Simulation summary

According to r2SCAN, CuInZrSeS2 (space group Cmcm) has a main component Vzz of the EFG tensor at Cu of 0.95 ×10²¹ V/m², an asymmetry parameter η of the Cu EFG tensor of 0.02, a modulus of the copper nuclear quadrupole coupling e²Qq/h of 5.04 MHz, a highest Cu NQR frequency of 2.52 MHz, a main component Vzz of the EFG tensor at In of 2.94 ×10²¹ V/m² and an asymmetry parameter η of the In EFG tensor of 0.89.